DFT results

| crystal | space group | functional | remark | result |
|---|---|---|---|---|
| Y2PdZn3Ga4 | P-4m2 | r²SCAN | - | Y 4d projected DOS at the Fermi level (states/eV per Y atom) 0.72; Pd 4d projected DOS at the Fermi level (states/eV per Pd atom) 0.26; Zn 3d projected DOS at the Fermi level (states/eV per Zn atom) 0.016; Ga 4s projected DOS at the Fermi level (states/eV per Ga atom) 0.045; Ga 4p projected DOS at the Fermi level (states/eV per Ga atom) 0.33 |
| Ti5Ta2Pd | Fmm2 | r²SCAN | - | electric field gradient V_zz at Ta 22.2 ×10²¹ V/m²; EFG asymmetry parameter η at the Ta site 0.35; Ta NQCC (absolute value) 1700 MHz; highest nuclear quadrupole resonance frequency of tantalum 360 MHz; electric field gradient V_zz at Pd -1.18 ×10²¹ V/m²; EFG asymmetry parameter η at the Pd site 0.99 |
| C7H9NO2 | P-1 | r2SCAN+rVV10 | - | effective mass of holes at 20° to the b-axis 3.2 m_e; effective hole mass 22° away from the [10−1] direction 8.3 m_e; effective hole mass 5° away from the [101] direction 9.4 m_e |
| CaPd2Bi3 | Pmc2_1 | r2SCAN+rVV10 | - | intensity reflection coefficient at 450 nm 53 %; intensity reflection coefficient at 550 nm 58 %; intensity reflection coefficient at 633 nm 62 %; intensity reflection coefficient at 650 nm 62 % |
| RbNbO(SO4)2 | Pnma | r²SCAN | - | electron DOS effective mass 8.9 m_e; 300 K effective density of conduction-band states N_C 6.7e+20 cm⁻³; spacing of the two lowest CBs 0.00 eV; hole mass 32 m_e; hole DOS mass m_dh 19 m_e; hole effective density of states (Nv) at 300 K 2e+21 cm⁻³ |
| Y6Fe2Ga | Immm | r²SCAN | - | density of electronic states at ε_F 0.70 per eV per atom |
| Ca3Ta3VN8 | R-3m | r²SCAN | - | average QTAIM atomic volume of Ca 11.5 Å3; average QTAIM atomic volume of Ta 10.0 Å3; average QTAIM atomic volume of V 7.9 Å3; average QTAIM atomic volume of N 14.1 Å3 |
| AgPb2PuO6 | R3 | r2SCAN shifted to the HSE06 gap | - | computed absorption onset energy minus bandgap 0.02 eV; direct optical absorption onset E_onset at 10 μm⁻¹ 2.46 eV; α_direct at λ = 589 nm 0.00 per μm; theoretical maximum power conversion efficiency of a 0.5 μm thick solar cell from direct absorption 15.4 % |
| C6H4Au2Cl6N2S2 | C2/c | r2SCAN+rVV10 shifted to the HSE06 gap | - | long-wavelength refractive index 1.99; high-frequency dielectric constant 3.94; real part of the complex refractive index at 589 nm 2.09; zero-frequency electronic birefringence Δn(0) 0.556; birefringence value (Δn) at λ = 589 nm 0.667; direct optical absorption onset E_onset at 1 μm⁻¹ 2.56 eV |
| AmBS3 | Pna2_1 | HSE | - | computed bandgap energy 1.63 eV |
| ScPtAu2 | I4/mmm | r²SCAN | - | minimum Au–Au interatomic distance 2.81 Å; shortest Sc–Pt distance 2.81 Å |
| Ta5Mo3 | C2/m | r²SCAN | - | volume 17.0 A^3/atom |
| Ca3LaPd8 | R3m | r²SCAN | - | optical absorption per unit volume of a small spherical particle in water between 400 and 700 nm 18 μm²/μm³; optical absorption per unit volume of a small spherical particle in water between 700 and 1350 nm 4.7 μm²/μm³ |
| MgNi7B3 | I4_1/amd | r²SCAN | metallic, and in good metals electrons carry most of the heat | B/G 2.55; longitudinal acoustic velocity 6.74 km/s; shear wave velocity 3.42 km/s; mean sound velocity v_m 3.84 km/s; Debye temperature 538 K; theoretical minimum κ_L 1.7 W/(m K) |
| Ti4Co5In | P4/mmm | r²SCAN | - | real part of the dielectric constant at a wavelength of 633 nm 13; imaginary relative permittivity (2nk) at 633 nm 22 |
| NaCuTeSe3 | P21/m | r2SCAN+rVV10 | - | N(E_F) with SOC 0.12 per eV per atom |